Formula  Symmetry  Case  Method  Remark  Result
NiBi2O6  Pnnm, orthorhombic  -  PBEsol  -  density of electronic states g(E) within roughly 0.4 eV on either side of the Fermi level 0.295 states/eV per atom
La3PbC  R-3m, rhombohedral  aluminum at the lead position, 1 in 7  PBEsol  -  density of electronic states g(E) within roughly 0.4 eV on either side of the Fermi level 0.576 states/eV per atom
Ta3Sn  Pm-3n  Bi substituting for Ta, 1 in 24  v2-sregTM  -  density of electronic states g(E) within roughly 0.4 eV on either side of the Fermi level 0.767 states/eV per atom
Ti2Ni  Fd-3m  Ag substituting for Ti (6-fold site), 1 in 16  optB88-vdW  -  density of electronic states g(E) within roughly 0.4 eV on either side of the Fermi level 1.478 states/eV per atom
Au8Al  C2/m, monoclinic  neutral interstitial carbon, 27-atom cell  r²SCAN  doubtful: the cells may differ in a second way, such as a distortion that only some of them made, so their differences needn't come from the stated change  density of electronic states g(E) within roughly 0.4 eV on either side of the Fermi level 0.289 states/eV per atom
Ti2MnFeRh2Al2  P-4m2, tetragonal  neutral manganese-on-titanium antisite defect, 32-atom cell  r²SCAN  doubtful  density of electronic states g(E) within roughly 0.4 eV on either side of the Fermi level 0.400 states/eV per atom; electron spin polarization in an energy window around EF -3.84 %; net spin magnetic moment per cell 8.714 Bohr magnetons; largest local magnetic moment (spin contribution) 3.581 Bohr magnetons
YbPdCu4  F-43m, cubic  platinum at the copper position, 1 in 16  PBEsol  -  density of electronic states g(E) within roughly 0.4 eV on either side of the Fermi level 2.410 states/eV per atom
CuInTe2  R3m  -  r2SCAN+D3(BJ)  -  density of electronic states g(E) within roughly 0.4 eV on either side of the Fermi level 0.126 states/eV per atom
Sc5Sb3PSe  Cm, monoclinic  -  PBEsol  -  density of electronic states g(E) within roughly 0.4 eV on either side of the Fermi level 0.301 states/eV per atom; formation energy referenced to the I4/m phases of Sc5Sb4Se and Sc5P4Se 30.38 meV atom⁻¹
Cr6AlP  Pm-3, cubic  chlorine at the phosphorus position, 1 in 4  optB88-vdW+U  -  density of electronic states g(E) within roughly 0.4 eV on either side of the Fermi level 0.751 states/eV per atom
Co3Pd2Ni3  P3m1, trigonal  -  r²SCAN  -  density of electronic states g(E) within roughly 0.4 eV on either side of the Fermi level 1.015 states/eV per atom; electron spin polarization in an energy window around EF -70.90 %; largest local magnetic moment (spin contribution) 2.015 Bohr magnetons
Ba2Au5Ag5  Pmmm, orthorhombic  cesium at the barium position (next to 12 Ag and 6 Au), 12.5% Cs  r²SCAN  -  density of electronic states g(E) within roughly 0.4 eV on either side of the Fermi level 0.361 states/eV per atom